DFT results

Task: estimate the DFT-r2SCAN result for a Ga atom (bonded to 5 O at 1.79 to 2.22 Å) in amorphous Ga-Zn mixed oxide with a molar Ga-to-Zn ratio of 5:1 (defect-free, melt-quenched sample 1) (remark: such values missed their lab check; a learned potential made the glass; the sign means little, as η is near 1).
Answer: NQCC C_Q for Ga-71 24.3 MHz and η (EFG) 0.96

Q: What does DFT-r2SCAN give for an O atom (bonded to 3 Ga; 3.84 Å from the defect) at an O vacancy holding one H (charge +1; as H on metal; the missing O was bonded to 2 Ga and 1 Zn; nearest metals Ga at 1.8 Å, Zn at 2.0 Å, Ga at 2.8 Å, Zn at 3.2 Å and In at 3.3 Å) in amorphous InGaZnO4 (remark: such values missed their lab check; a learned potential made the glass)?
A: The nuclear quadrupole coupling constant C_Q of ¹⁷O is 5.86 MHz and the η (EFG) is 0.22.

Q: What does LC-ωPBE-D3(BJ)/SMD//B3LYP-D4 give for the aqueous cleavage of the Hf-O bond of Hf(OH)3-OTi(OH)3 (a cluster model of doped or mixed HfO2) by HF2⁻ (microsolvated by 3 extra waters, 1 mol/L etchant, metal binds the entering ligand first) (remark: this method missed its lab check; the vibrations don't confirm a saddle; includes the metal's uptake of water; the metal may hold too few waters; forms with a further bridge, which can be much lower, were left out)?
A: The free energy of the Hf–F bond-forming transition state TS1 relative to the isolated reactants at 25 °C is -6.6 kJ mol⁻¹.

Task: estimate the rev-vdW-DF2 result for CH3CH* dissociation to CH3* and CH* on the mixed Ni/Si termination of NiSi(010) (b < a < c setting) (remark: not checked against measurements).
Answer: energy change of the surface reaction, each species adsorbed on its own -0.12 eV

Q: What does RPBE on rescaled r2SCAN geometries give for the V_Ti–S complex in titanium nitride (#225) (S coordinated by 2 N) (remark: not checked against measurements; the small cell strains the interstitial, raising its energy)?
A: The vacancy trapping energy of interstitial sulfur neglecting zero-point energy (positive when trapping is favorable) is 1.92 eV and the energy released when the vacancy captures an interstitial S atom (positive if exothermic, with r²SCAN zero-point correction) is 1.93 eV.

Task: estimate the a collision-limit estimate on PBE0-D3(BJ) with Lindemann falloff result for the gas-phase reaction Al(N(CH3)2)2(MeCp) → Al(N(CH3)2)(CH3N)(MeCp) + CH3 (remark: not checked against measurements).
Answer: decadic logarithm of the maximum rate coefficient in s⁻¹ at 300 °C in 100 Pa of N2 -11.0

Task: estimate the LDA on r2SCAN+rVV10 geometries result for a free-standing (100) film of 8 cation layers cut from polar orthorhombic (Pca21) HfO2 (polar axis c, with 2 H2O taken up on each face per 25 Å² cell) (remark: not checked against measurements).
Answer: energy measured from the monoclinic (P21/c) bulk and a reservoir of free H2O at 0 K -45.9 meV per cation and total energy of the corresponding bulk phase relative to the bulk m-phase (P21/c) 48.6 meV per cation

Task: estimate the r2SCAN on HSE06 geometries result for a complex of chlorine incorporated on the oxygen sublattice and an oxygen-site vacancy in α-alumina (charge 0, spin 1/2, about C1 symmetry, nucleus: Al with 5 O at 1.82 to 2.06 Å, 2.56 Å from the atom with the most spin) (remark: the isotropic part lacks core polarization).
Answer: ²⁷Al Fermi contact coupling A_iso 453 MHz and ²⁷Al dipolar hyperfine coupling b (A_∥ = a_iso + 2b) 22.8 MHz

Task: estimate the RPBE//rev-vdW-DF2 result for atomic phosphorus overlayer on the nickel (111) surface (A = 0.85 nm²) (remark: not checked against measurements).
Answer: mean formation energy per adsorbate at 16.5 per nm², against PH3(g) and H2(g) -0.45 eV and mean formation energy per adsorbate at 18.9 per nm², against PH3(g) and H2(g) -0.28 eV

Q: What does DFT-r2SCAN give for wurtzite GaN with 25% Ca and 25% Si on the cation sublattice (zero stress, one Ga24Ca12Si12N48 special quasirandom structure (SQS)) (remark: not checked against measurements)?
A: The ε_11^S (static, ⊥ c) is 11.11 and the ε_33^S (static) is 12.01.

Task: estimate the B3LYP-D4/C-PCM with no outer waters result for C5H5N(aq) (singlet; ligand, in any protonation state: pyridine).
Answer: highest harmonic vibrational frequency 3210 1/cm

Q: What does r2SCAN-D4//ωB97X-D3(BJ) give for the gas-phase ion-pair formation e⁻ + SiPh(OMe)2 → SiPh(OMe)⁺ + OCH3⁻ + e⁻ (remark: not checked against measurements)?
A: The 0 K thermochemical threshold energy is 9.31 eV.

Task: estimate the transition-state theory on rev-vdW-DF2//r2SCAN+rVV10 result for the reaction O-[C4H12NSi]* + Ru(EtCp)2 → O-Ru(EtCp)* + [C4H12NSi]EtCp (Ru(EtCp)2 = bis(ethylcyclopentadienyl)ruthenium) at a full inhibitor layer of bis(dimethylamino)dimethylsilane (bound by SiMe2(NMe2)2 + H* → SiC4H12N* + C2H7N; 2.0 per nm²), less one molecule per cell, on β-Si3N4(0001) slab carrying 6.0 OH and 6.0 NH surface groups per nm² (1.50 nm² supercell, gas pressure 10 Pa) (remark: not checked against measurements; from a constrained structure, not a true saddle; the slab has a lower form; with estimated vibrations).
Answer: base-10 logarithm of the unimolecular rate constant from the adsorbed state in s⁻¹ at 250 °C -45.4

Task: estimate the HSE06-D3(BJ)//r2SCAN+rVV10 result for the reaction C4H7O2* + H* → nPrCOOH at a full inhibitor layer of butanoic acid (bound by nPrCOOH + OH* → C4H7O2* + H2O; 3.4 per nm²) on non-crystalline SiO2 with 4.1 surface OH groups per square nanometer (supercell area of 1.45 nm²) (remark: r2SCAN+rVV10 missed its lab check on layers' densities and losses; one patch of a glass that a learned potential made; the slab has a lower form).
Answer: reaction energy including product desorption 1.60 eV

Task: estimate the rev-vdW-DF2//r2SCAN+rVV10 result for the etch step (*Ge)GeF3 + HF(g) + H2O(g) → *GeH + GeF4(g) + H2O(g) (HF breaking the last Ge-Ge back bond, with H2O as the proton's relay; once the site has reacted with 2 HF) on (2×1)-reconstructed Ge(100) surface with each dimer atom capped by a single H (in-plane cell area of 1.28 nm²) (remark: not checked against measurements; may include the relief of strain in an etched pit).
Answer: energy of reaction for infinitely separated reactants and products 0.58 eV, energy of reaction from infinitely separated reactants to surface-bound products prior to desorption 0.20 eV and energy required to desorb both gaseous products 0.37 eV

Task: estimate the r2SCAN+rVV10 result for gold cluster containing 6 atoms, supported on platinum(111) (most stable structure located, not reacted with the substrate) (remark: this method missed its lab check; a larger cell may hold a lower, longer shape; the program warned about an electronic state).
Answer: island binding energy per atom with respect to well-separated adatoms (> 0 if bound) 0.30 eV, single-atom removal energy, referenced to an isolated adatom on the surface 0.49 eV, ΔE per atom relative to bulk metal 0.16 eV, binding energy per atom relative to free atoms (positive = bound) 3.66 eV, energy to split into supported clusters of 4 and 2 atoms 0.77 eV and energy to split into supported clusters of 3 and 3 atoms 0.84 eV

Q: What does PBE0-D3(BJ)/SMD//B3LYP-D4 give for the formation of CH3CH2OH and Si(OH)(OCH2CH3)3 from Si(OCH2CH3)4 and H2O in aqueous solution (undissociated solutes at 1 mol L⁻¹ in pure water, no explicit solvent molecules) (remark: checked against only a few measurements)?
A: The Gibbs free energy of reaction at 25 °C is -16.5 kJ mol⁻¹.

Task: estimate the RPBE on rescaled r2SCAN geometries result for an unsupported (110) film with a thickness of 0.38 nm, made of nickel disilicide (#225) (number of atomic layers N = 2).
Answer: density of states at the Fermi level 0.267 states/(eV atom)

Task: estimate the DFT-HSE06 result for a complex of the carbon interstitial and the oxygen interstitial in silicon-I (spin magnetic moments of 1 and 0 μB in charge states +1 and 0, respectively) (remark: such values missed their lab check).
Answer: lattice relaxation energy in charge state +1, starting from the relaxed structure of charge state 0 0.10 eV, Huang–Rhys factor in charge state +1, starting from the geometry of charge state 0 2.7, effective phonon frequency ħΩ for charge state +1 in the +1/0 configuration coordinate diagram 36 meV, lattice relaxation energy in charge state 0, starting from the relaxed structure of charge state +1 0.10 eV, Huang–Rhys factor in charge state 0, starting from the geometry of charge state +1 2.7 and effective phonon frequency ħΩ for charge state 0 in the +1/0 configuration coordinate diagram 38 meV

Task: estimate the HSE06 ΔSCF on r2SCAN geometries result for a complex of fluorine incorporated on the carbon sublattice and the fluorine interstitial in 4H-silicon carbide (4H polytype, charge +2, on the C site with 4 Si at 1.89 Å, atom: F with 2 Si at 1.76 to 1.77 Å and 1 F at 2.03 Å, part of the defect) (remark: such values missed their lab check, which had only other elements).
Answer: F 1s core-level shift with respect to F_C in the +1 charge state 0.72 eV

Task: estimate the DFT-r2SCAN result for a complex of carbon incorporated on the oxygen sublattice and silicon incorporated on the zirconium sublattice in m-zirconia (charge +2, at a 3-fold site of O, C1 symmetry, atom: the defect's C, with 2 O, 1 Si and 1 Zr as neighbours).
Answer: single-atom spring constant k_max along the stiffest direction with all other atoms clamped 36.0 eV/Å², on-site force constant along the intermediate principal axis (all other atoms fixed) 22.5 eV/Å² and smallest eigenvalue of the on-site force-constant matrix with all other atoms held fixed 16.1 eV/Å²

Q: What does r2SCAN on r2SCAN+rVV10 geometries give for the reaction Si-CH3 + CH3OH → Si-OCH3 + CH4 of one molecule with one Si-CH3 bond in organosilicate glass (SiCOH) with two methyl groups to three Si (modelled as Si27C18O45H54) (at one 1.83 Å bond picked as typical, with the attacked Si bonded to 3 O and 1 C, and the leaving C to 3 H and 1 Si at angles of 109°, 111° and 112° to the bond) (remark: not checked against measurements; the glass is a bond-switching model)?
A: The pre-reaction complex (PRC) formation energy from the free gas molecule and the empty glass host is -0.14 eV.

Q: What does DFT-PBEsol give for V_La-V_Si divacancy in lanthanum disilicide (#141) (remark: the same calculation in r2SCAN missed its lab check on diffusion in compounds; a lower path may exist)?
A: The migration barrier perpendicular to the c axis is 1.93 eV, the activation enthalpy of diffusion perpendicular to c, ΔH_f + ΔH_m, at stoichiometry and 300 °C is 3.87 eV, the E_m along c is 1.93 eV and the activation enthalpy for diffusion parallel to c, ΔH_f + ΔH_m, at stoichiometry and 300 °C is 3.87 eV.

Task: estimate the optB88-vdW//rev-vdW-DF2 result for the reaction Cu(hfac)(vtms)(g) + 3 Al(CH3)3(g) → CuAl2(s) + Al(hfac)(CH3)2(g) + vtms(g) + 7/3 CH3CCH(g) + 35/6 H2(g) (hfac: hexafluoroacetylacetonate, vtms: vinyltrimethylsilane, SiC5H12) (remark: this method missed its lab check, putting depositions too far uphill).
Answer: electronic energy change of the reaction, ΔE 4.35 eV, free energy of reaction, ΔG_r, at 200 °C and a partial pressure of 1 bar for each gas 0.21 eV, free energy of reaction, ΔG_r, at 300 °C and a partial pressure of 1 bar for each gas -0.45 eV and free energy of reaction, ΔG_r, at 400 °C and a partial pressure of 1 bar for each gas -1.12 eV